First-principles data

Task: estimate the MACE-MPA-0 (machine-learned potential) result for WRh5 (P-62m).
Answer: cell volume per atom 14 A^3/atom

Task: estimate the r²SCAN+D3(BJ)-ATM result for VSiO₃ (C2/c) (remark: not the ground state).
Answer: calculated band gap 1.0 eV

Task: estimate the HSE06 result for Hf-site Zr (site 1 of 2) in Hf₅TiN₆ (R32) (sublattice concentration 1/20).
Answer: ΔE_sub -0.1 eV

Q: What does r²SCAN+SOC give for Pd₇Cu₂ (C2/m)?
A: The cell volume per atom is 14 A^3/atom.

Task: estimate the HSE12s result for YScO₃ (Imma).
Answer: calculated widest band gap in the vicinity of the Fermi level 5.486 eV and calculated energy gap between occupied and unoccupied states 5.486 eV
In experiments on YScO3 (phase not stated), the band gap is 5.8 eV (film, co-sputtered on Ge).

Q: What does MS2 give for a neutral Hg vacancy (site 2 of 2) in HgZn₂S₃ (R3) (relative to the pure elements, supercell of 24 atoms) (remark: doubtful: it includes the strain energy of another functional's geometry)?
A: The defect formation energy is 2.7 eV.

Task: estimate the r2SCAN result for the (11-20) SrNiCuSi surface (P-6m2) (slab thickness = 8.1 Å).
Answer: γ_surf 1.2 J m-2

Q: What does optB88-vdW give for MgPb₄Se₅ (C2/m)?
A: The calculated band gap is 0.8 eV.

Task: estimate the PBEsol result for Cd₂SnGeAs₄ (I-42m).
Answer: second-order elastic constant C33 82.67 GPa, second-order elastic constant C44 31.99 GPa, ν_H 0.320, isotropic aggregate V_P 3.971 km/s, transverse sound velocity v_t of the polycrystalline aggregate 2.043 km/s and Debye temperature Θ_D from the average sound velocity 228.6 K

Q: What does r2SCAN give for Mn2Fe4MgZnN2 (I4/mmm)?
A: The density of states within about 0.4 eV of the Fermi energy is 0.488 states/eV per atom, the spin polarization near E_F is -66.41 %, the modulus of rigidity (Hill average) is 63.46 GPa, the Hill-averaged Young's modulus is 168.5 GPa, the maximum spin magnetic moment on a single atom is 3.250 Bohr magnetons and the formation energy referenced to the P4/mmm phases of MnFe₂ZnN and MnFe₂MgN is 4.913 meV atom⁻¹.

Q: What does r2SCAN give for TaNb₂Mo₃ (Pmma)?
A: The density of states within about 0.4 eV of the Fermi energy is 0.721 states/eV per atom.

Task: estimate the PBEsol result for a neutral O vacancy (3-fold site) in FeB₂O₄ (C2/c) (calculated in a cell of 28 atoms) (remark: not the ground state).
Answer: density of states within about 0.4 eV of the Fermi energy 0.134 states/eV per atom, spin polarization near E_F -95.52 %, net spin magnetisation per cell 16 Bohr magnetons and maximum spin magnetic moment on a single atom 3.520 Bohr magnetons

Task: estimate the r2SCAN result for Cs₃RbPb₄Br₁₂ (Im-3m).
Answer: electron effective mass 0.23 m₀

Task: estimate the PBEsol+DMFT result for Zr2Ti2Cr3N7 (R3m).
Answer: largest local d moment surviving at long times in the paramagnet 2.391 Bohr magnetons and max. instantaneous d moment 2.752 Bohr magnetons

Q: What does PBEsol give for the (11-20) Zr₂C surface (R-3m) (slab thickness = 5.0 Å)?
A: The E_vac − E_F is 3.2 eV.

Task: estimate the PBEsol result for Na₄La₂TcReN₈ (C2).
Answer: cell volume per atom 17 A^3/atom